DFT results

## hexagonal La₂O₃ in P3̄m1, Al-on-La substitution neighboring a F-on-O substitution (AlLa–FO), charge +1, on the O site with 6 La at 2.73 Å, atom: Al with 4 O at 1.80 to 1.81 Å, part of the defect
PBEsol ΔSCF on r2SCAN geometries results
remark: such values missed their lab check, which had only other elements
Al 2p core-level binding energy shift relative to substitutional Al on the La site in charge state 0: 0.08 eV

## hexagonal GeO₂, Al-on-Ge substitution neighboring the O vacancy (AlGe–VO), charge +1, atom: Al with 4 O at 1.70 to 1.97 Å, part of the defect
HSE06 ΔSCF on r2SCAN geometries results
remark: such values missed their lab check, which had only other elements
Al 2p core-level binding energy shift relative to substitutional Al on the Ge site in charge state -1: 1.85 eV

## (0001) GaN capped with Al₂O₃, Al atom (bonded to 4 O at 1.73 to 1.82 Å; 3.2 Å from the defect's centre; 1.6 Å into the amorphous Al2O3 from the interface at the Ga face (0001) of GaN) at an O vacancy with added H (charge +3; 2.7 Å into the amorphous Al2O3 from the interface at the Ga face (0001) of GaN) in a stack
r2SCAN ΔSCF on HSE06 geometries results
remark: atoms' shifts narrowly missed their lab check; one small model of the interface; the glass has partly ordered; includes a wider rearrangement of the stack; atoms move off their sites; the passivant doesn't stay bonded at the defect; the frozen core made Al's shifts 12% off in test molecules
aluminum 2p binding energy minus its average over the interior of the amorphous Al₂O₃ lacking the defect: 0.45 eV

## a-Al₂O₃-coated a-SiO₂, Al atom (bonded to 3 O at 1.68 to 1.79 Å and 1 H at 1.69 Å; bonded to the added H; 1.2 Å into the amorphous Al2O3 from the interface) at an O vacancy with added H (charge +1; 1.1 Å into the amorphous Al2O3 from the interface) in a stack
HSE06 ΔSCF results
remark: atoms' shifts narrowly missed their lab check; one small model of the interface; the frozen core made Al's shifts 12% off in test molecules
aluminum 2p binding energy minus its average over the interior of the amorphous Al₂O₃ lacking the defect: 0.86 eV

## wurtzite AlN in P63mc, Zn on Al's site next to a vacancy of N, charge -2, atom: Al with 3 N at 1.90 to 1.94 Å and 1 Zn at 2.62 Å, 1.9 Å from the defect
HSE06 ΔSCF on r2SCAN geometries results
remark: such values missed their lab check, which had only other elements
Al 2p BE shift vs. pristine crystal: -1.80 eV

## monoclinic HfO2(001) between Ti3AlC(001) electrodes, Al atom (bonded to 1 F at 1.90 Å and 8 Ti at 2.65 to 3.16 Å; bonded to the added F; 4.1 Å into the electrode from the electrode's outer plane) at interstitial F (4.1 Å into the electrode from the electrode's outer plane) in a stack
r2SCAN ΔSCF results
remark: atoms' shifts narrowly missed their lab check; one small model of the interface; the stack's own moments are left out; the frozen core made Al's shifts 12% off in test molecules
Al 2p core-electron binding energy (CEBE) minus its mean inside the electrode without the defect: 0.73 eV

## amorphous Al2O3 on amorphous InGaZn4O7, Al atom (bonded to 4 O at 1.82 to 2.09 Å and 1 Zn at 2.77 Å; 1.9 Å from the defect's centre; 0.1 Å into the amorphous InGaZn4O7 from the interface) at an O vacancy (charge 0; 0.1 Å into the amorphous Al2O3 from the interface) in a stack
PBEsol ΔSCF on HSE06 geometries results
remark: atoms' shifts narrowly missed their lab check; one small model of the interface; includes a wider rearrangement of the stack; the frozen core made Al's shifts 12% off in test molecules; includes this model's interface dipole
aluminum 2p binding energy minus its average over the interior of the amorphous Al₂O₃ lacking the defect: -0.23 eV
ΔE_init(Al 2p) relative to the mean binding energy inside defect-free a-Al₂O₃: 0.64 eV
core-hole relaxation contribution to the Al 2p chemical shift vs. the defect-free a-Al₂O₃ interior average: -0.87 eV

## rhombohedral LaAlO3 in R-3c, Sc on Al's site, charge 0, atom: Al with 6 O at 1.84 to 1.92 Å, 3.8 Å from the defect
r2SCAN ΔSCF results
remark: such values missed their lab check, which had only other elements
Al 2p BE shift vs. pristine crystal: -0.15 eV
initial-state Al 2p binding-energy shift with respect to the pristine crystal: -0.14 eV
screening contribution to the Al 2p binding-energy shift with respect to the pristine crystal: -0.01 eV

## Al₂O₃/4H-SiC(0001) interface, Al atom (bonded to 2 O at 1.74 to 1.78 Å and 1 C at 1.90 Å; 2.9 Å from the defect's centre; 0.4 Å into the amorphous Al2O3 from the interface at the C face (000-1) of 4H-SiC) at an O vacancy (charge +2; 1.8 Å into the amorphous Al2O3 from the interface at the C face (000-1) of 4H-SiC) in a stack
HSE06 ΔSCF results
remark: atoms' shifts narrowly missed their lab check; one small model of the interface; includes a wider rearrangement of the stack; atoms move off their sites; the frozen core made Al's shifts 12% off in test molecules
defect-induced shift in the Al 2p binding energy of the same atom: 0.96 eV

## corundum (Al₂O₃), Hf-on-Al substitution neighboring a Si-on-Al substitution (HfAl–SiAl), charge -2, atom: Al with 3 O at 1.79 Å, 2.4 Å from the defect
r2SCAN ΔSCF results
remark: such values missed their lab check, which had only other elements
Al 2p BE shift vs. pristine crystal: -1.74 eV
initial-state Al 2p binding-energy shift with respect to the pristine crystal: -1.34 eV
screening contribution to the Al 2p binding-energy shift with respect to the pristine crystal: -0.40 eV

## HfZrO4 in Pc, Al on Hf's site next to Si on Hf's site, polar orthorhombic phase, Hf and Zr in alternate (001) planes, charge -1, atom: Al with 6 O at 1.88 to 2.01 Å, part of the defect
HSE06 ΔSCF on r2SCAN geometries results
remark: such values missed their lab check, which had only other elements
Al 2p core-level binding energy shift relative to substitutional Al on the Hf site in charge state -1: -0.17 eV